DFT results

| compound | space group | functional | remark | ΔH_mix relative to NiZnAs (F-43m) and PdZnAs (F-43m) [meV per atom] |
|---|---|---|---|---|
| NiPd3Zn4As4 (nickel palladium zinc arsenide) | P-43m, cubic | DFT (LDA) | doubtful | -4.330 |